Experiment gives LiNiO2 (layered, R-3m) a density of 4.8 g/cm³ (theoretical (crystallographic) density). PBE+U gives LiNiO2 (#13) a ρ of 4.58 g/cm^3 and a density of states at the Fermi level of 0.17 per eV per atom.
r2SCAN+U+rVV10 predicts that YAcNi2O5 (#123) has a ρ of 7.87 g/cm^3 and an energy relative to the most stable decomposition products of 91 meV per atom.
GGA-PBEsol predicts that Bi2TeO6 (#14) has a ρ of 8.94 g/cm^3.
GGA-PBE gives UMoTcSb (F-43m) a ρ of 12.30 g/cm^3, an energy relative to the most stable decomposition products of 220 meV per atom, a cohesive energy Ec of 5.46 eV atom⁻¹ and a density of states at the Fermi level of 1.33 per eV per atom.
r²SCAN gives TaMn2 (#194) (spin-unpolarized) a ρ of 12.54 g/cm^3, a cohesive energy Ec of 4.74 eV atom⁻¹ and a density of states at the Fermi level of 1.56 per eV per atom.
r²SCAN predicts that PtBe (P213) has a ρ of 14.34 g/cm^3, an energy relative to the most stable decomposition products of 111 meV per atom, a cohesive energy Ec of 5.39 eV atom⁻¹ and a density of states at the Fermi level of 0.28 per eV per atom.
When SiC (P63mc) is measured, the density is 3.2 g/cm³ (2H wurtzite, single crystal, X-ray density, X-ray diffraction). When SiC (phase not stated) is measured, the cohesive energy is 6.34 eV per atom. GGA-PBE gives 2H-SiC (#186) a ρ of 3.17 g/cm^3, an energy relative to the most stable decomposition products of 4 meV per atom and a cohesive energy Ec of 6.41 eV atom⁻¹.
r2SCAN+U gives Li5V3O8 (#10) a ρ of 3.76 g/cm^3 and an energy relative to the most stable decomposition products of 26 meV per atom.